DFT results

Task: estimate the PBE0-D3(BJ)//ωB97X-D3(BJ) result for the gas-phase dissociative ionization e⁻ + Ta(NtBu)(NMe2)3 → Ta(NtBu)(NMe2)2 + NMe2⁺ + 2 e⁻ (remark: not checked against measurements; a ground state's spin is unsure; the ion is taken intact, though it has a lower isomer).
Answer: 0 K thermochemical limit for the reaction 12.56 eV

Task: estimate the PBE0-D3(BJ)//ωB97X-D3(BJ) result for the gas-phase dissociative electron attachment e⁻ + Ge(SiMe3)Cl3 → GeCl3 + SiMe3⁻ (remark: not checked against measurements).
Answer: 0 K thermochemical limit for the reaction 2.61 eV

Task: estimate the B2GP-PLYP-D3(BJ)//ωB97X-D3(BJ) result for the gas-phase dissociative electron attachment e⁻ + Zr(MeCp)2 → Zr(MeCp) + MeCp⁻ (remark: not checked against measurements; a ground state's spin is unsure; an electronic state is unsure).
Answer: 0 K thermochemical limit for the reaction 3.52 eV

Task: estimate the B2GP-PLYP-D3(BJ)//ωB97X-D3(BJ) result for the gas-phase dissociative ionization e⁻ + TaCl3(OEt) → TaCl3 + OEt⁺ (rearranged) + 2 e⁻ (remark: not checked against measurements; a ground state's spin is unsure).
Answer: 0 K thermochemical limit for the reaction 10.96 eV

Q: What does B2GP-PLYP-D3(BJ)//ωB97X-D3(BJ) give for the gas-phase dissociative ionization e⁻ + Hdmap → (CH3)2NCH2C(CH3)OH⁺ (rearranged) + H + 2 e⁻ (parent molecule: 1-dimethylamino-2-propanol) (remark: this method's mean absolute error is over its lab check's limit)?
A: The 0 K thermochemical limit for the reaction is 8.62 eV.

Task: estimate the B2GP-PLYP-D3(BJ)//ωB97X-D3(BJ) result for gas-phase negative ion formation via e⁻ + SiHBr3 → SiHBr2 + Br⁻ (remark: not checked against measurements).
Answer: 0 K thermochemical limit for the reaction 0.59 eV

Task: estimate the B2GP-PLYP-D3(BJ)//ωB97X-D3(BJ) result for the gas-phase dissociative ionization e⁻ + Mg(NHMe)2 → Mg(NHMe)⁺ + NHMe + 2 e⁻ (remark: not checked against measurements).
Answer: 0 K thermochemical limit for the reaction 10.15 eV

Task: estimate the B2GP-PLYP-D3(BJ)//ωB97X-D3(BJ) result for the dissociative attachment process e + HC3N → N + CHCC⁻ in the gas phase (parent molecule: cyanoacetylene) (remark: not checked against measurements; a ground state's spin is unsure).
Answer: 0 K thermochemical limit for the reaction 6.63 eV

Task: estimate the B2GP-PLYP-D3(BJ)//ωB97X-D3(BJ) result for the gas-phase dissociative electron attachment e⁻ + CrOF2 → CrOF + F⁻ (remark: not checked against measurements; spin-contaminated).
Answer: 0 K thermochemical limit for the reaction 1.61 eV

Q: What does B2GP-PLYP-D3(BJ)//ωB97X-D3(BJ) give for the gas-phase dissociative electron attachment e⁻ + SnMe → Sn⁻ + CH3 (remark: not checked against measurements)?
A: The 0 K thermochemical limit for the reaction is 1.09 eV.

Task: estimate the r2SCAN-D4//ωB97X-D3(BJ) result for the electron-induced dipolar dissociation of gaseous La(OH)2 into La(OH)⁺ and OH⁻ (remark: not checked against measurements).
Answer: 0 K thermochemical limit for the reaction 8.83 eV

Task: estimate the CCSD(T)//ωB97X-D3(BJ) result for the dissociative attachment process e + C2F5Br → F + CF3CFBr⁻ in the gas phase (parent molecule: bromopentafluoroethane) (remark: not checked against measurements).
Answer: 0 K thermochemical limit for the reaction 2.72 eV

Task: estimate the ωB97M-V//ωB97X-D3(BJ) result for the gas-phase dissociative electron attachment e⁻ + YHEt2 → YHEt + C2H5⁻ (remark: not checked against measurements).
Answer: 0 K thermochemical limit for the reaction 3.15 eV

Task: estimate the r2SCAN-D4//ωB97X-D3(BJ) result for the gas-phase dissociative electron attachment e⁻ + TiCl3(acac) → TiCl2(acac) + Cl⁻ (acac: acetylacetonato) (remark: not checked against measurements).
Answer: 0 K thermochemical limit for the reaction -0.29 eV

Q: What does r2SCAN-D4//ωB97X-D3(BJ) give for the gas-phase dissociative ionization e⁻ + Hf(SiMe3)Cl3 → Hf(SiMe3)Cl2 + Cl⁺ + 2 e⁻ (remark: not checked against measurements)?
A: The 0 K thermochemical limit for the reaction is 18.59 eV.

Q: What does CCSD(T)//ωB97X-D3(BJ) give for the gas-phase dissociative ionization e⁻ + AlH(NEt2) → AlH + NEt2⁺ (rearranged) + 2 e⁻ (remark: not checked against measurements)?
A: The 0 K thermochemical limit for the reaction is 7.57 eV.

Task: estimate the CCSD(T)//ωB97X-D3(BJ) result for the gas-phase dissociative electron attachment e⁻ + AlH2(NEt2) → AlH2 + NEt2⁻ (remark: not checked against measurements).
Answer: 0 K thermochemical limit for the reaction 3.35 eV

Task: estimate the PBE0-D3(BJ)//ωB97X-D3(BJ) result for the Pd(O2CH)⁻ (rearranged structure) + O2CH product channel of electron attachment to Pd(O2CH)2 in the gas phase (remark: not checked against measurements).
Answer: 0 K thermochemical limit for the reaction 1.78 eV

Task: estimate the CCSD(T)//ωB97X-D3(BJ) result for dissociative ionization of gas-phase TiHCl3 by electron impact to give TiHCl2⁺ + Cl + 2e⁻ (remark: not checked against measurements; some of this molecule's thresholds have a large triples correction; a ground state's spin is unsure).
Answer: 0 K thermochemical limit for the reaction 12.87 eV

Q: What does B2GP-PLYP-D3(BJ)//ωB97X-D3(BJ) give for the gas-phase dissociative ionization e⁻ + HfCl3(OSiH3) → HfCl3 + SiH3O⁺ (rearranged) + 2 e⁻ (remark: not checked against measurements)?
A: The 0 K thermochemical limit for the reaction is 12.35 eV.

Task: estimate the r2SCAN-D4//ωB97X-D3(BJ) result for gas-phase negative ion formation via e⁻ + InBr3(CO) → InBr2(CO) + Br⁻ (remark: not checked against measurements).
Answer: 0 K thermochemical limit for the reaction -0.06 eV

Q: What does B2GP-PLYP-D3(BJ)//ωB97X-D3(BJ) give for the gas-phase ion-pair formation e⁻ + Fe(chd)(CO)2 → Fe(CO)2⁻ + chd⁺ + e⁻ (chd: 1,3-cyclohexadiene) (remark: not checked against measurements; the double hybrid and the other functionals disagree; a ground state's spin is unsure)?
A: The 0 K thermochemical limit for the reaction is 10.35 eV.

Q: What does CCSD(T)//ωB97X-D3(BJ) give for the gas-phase dissociative ionization e⁻ + PhEt → CH2Ph⁺ + CH3 + 2 e⁻ (parent molecule: ethylbenzene)?
A: The 0 K thermochemical limit for the reaction is 10.52 eV.

Q: What does CCSD(T)//ωB97X-D3(BJ) give for the dissociative attachment process e + IrCl(CO) → Cl + Ir(CO)⁻ in the gas phase (remark: not checked against measurements; includes a large, rough spin-orbit shift)?
A: The 0 K thermochemical limit for the reaction is 1.85 eV.

Task: estimate the PBE0-D3(BJ)//ωB97X-D3(BJ) result for the gas-phase ion-pair formation e⁻ + InMe(acac) → In(acac)⁺ + CH3⁻ + e⁻ (acac: acetylacetonato) (remark: not checked against measurements).
Answer: 0 K thermochemical limit for the reaction 8.59 eV

Task: estimate the r2SCAN-D4//ωB97X-D3(BJ) result for the gas-phase dissociative ionization e⁻ + Hf(NMe2)2(NEtMe) → Hf(NMe2)2 + NEtMe⁺ (rearranged) + 2 e⁻ (remark: not checked against measurements).
Answer: 0 K thermochemical limit for the reaction 9.26 eV

Task: estimate the CCSD(T)//ωB97X-D3(BJ) result for the gas-phase dissociative ionization e⁻ + BMeCl2 → BMeCl⁺ + Cl + 2 e⁻ (remark: not checked against measurements).
Answer: 0 K thermochemical limit for the reaction 11.87 eV

Task: estimate the B2GP-PLYP-D3(BJ)//ωB97X-D3(BJ) result for the gas-phase ion-pair formation e⁻ + Ru(chd)(CO)2 → Ru(chd)(CO)⁻ + CO⁺ + e⁻ (chd: 1,3-cyclohexadiene) (remark: not checked against measurements).
Answer: 0 K thermochemical limit for the reaction 15.25 eV

Task: estimate the PBE0-D3(BJ)//ωB97X-D3(BJ) result for the gas-phase dissociative ionization e⁻ + Ta(SiMe3)Cl4 → TaCl4 + SiMe3⁺ + 2 e⁻ (remark: not checked against measurements).
Answer: 0 K thermochemical limit for the reaction 8.30 eV

Q: What does r2SCAN-D4//ωB97X-D3(BJ) give for the gas-phase dissociative ionization e⁻ + SiMe(OSiH3) → Si(OSiH3)⁺ + CH3 + 2 e⁻ (remark: not checked against measurements)?
A: The 0 K thermochemical limit for the reaction is 9.35 eV.

Q: What does r2SCAN-D4//ωB97X-D3(BJ) give for the gas-phase dissociative ionization e⁻ + V(SiH3)Cl3 → V(SiH3)Cl2 + Cl⁺ + 2 e⁻ (remark: not checked against measurements)?
A: The 0 K thermochemical limit for the reaction is 16.80 eV.

Task: estimate the ωB97M-V//ωB97X-D3(BJ) result for dissociative ionization of gas-phase MoH2F2 by electron impact to give MoHF2⁺ + H + 2e⁻ (remark: not checked against measurements; a ground state's spin is unsure).
Answer: 0 K thermochemical limit for the reaction 11.61 eV